a Pca2_1 Hf<sub>0.5</sub>Zr<sub>0.5</sub>O<sub>2</sub>(111) ferroelectric capacitor with Pt(111) electrodes under short-circuit boundary conditions (6 cation planes thick, ordered alloy, fcc Pt strained to fit the film, abrupt single-domain model, polarization counted from cubic fluorite, with 1/2 H added for each outermost cation at its top interface, polarized toward the top interface) was studied in r²SCAN+rVV10 (remark: not checked against measurements; an electrode reconstructed), where its out-of-plane polarisation at the film centre normalised to the bulk value equals 94 %. a shorted capacitor of polar (Pca21) HfO2 (001) between Ti-ended TiN(111) electrodes (8 cation planes thick, rock-salt TiN strained to fit the film, abrupt single-domain model, polarization counted from cubic fluorite, with 1/2 O removed for each outermost cation at its top interface, polarized away from the top interface) was studied in r²SCAN+rVV10 (remark: not checked against measurements), where its out-of-plane polarisation at the film centre normalised to the bulk value equals 99 %. Within r²SCAN+rVV10, a shorted capacitor of polar (Pca21) ZrO2 (111) between Ru(0001) electrodes (6 cation planes thick, hcp Ru strained to fit the film, abrupt single-domain model, polarization counted from cubic fluorite, with 1/2 H added for each outermost cation at its top interface, polarized away from the top interface) (remark: not checked against measurements) is found to have an out-of-plane polarisation at the film centre normalised to the bulk value of 109 %. Within r²SCAN+rVV10, a shorted capacitor of polar (Pca21) Hf0.5Zr0.5O2 (001) between O-ended RuO2(100) electrodes (8 cation planes thick, ordered alloy, rutile RuO2 strained to fit the film, abrupt single-domain model, polarization counted from cubic fluorite, with 1/2 H added for each outermost cation at its top interface, polarized away from the top interface) (remark: not checked against measurements) is found to have an out-of-plane polarisation at the film centre normalised to the bulk value of 77 %. Within r²SCAN+rVV10, a ferroelectric Pca2_1 HfO<sub>2</sub>(111) film sandwiched between Ru(0001) electrodes under short-circuit conditions (8-cation-layer monodomain film, sharp interfaces, hcp Ru electrodes strained to the film lattice, P referenced to cubic fluorite) (remark: not checked against measurements) is found to have an out-of-plane polarisation at the film centre normalised to the bulk value of 106 %.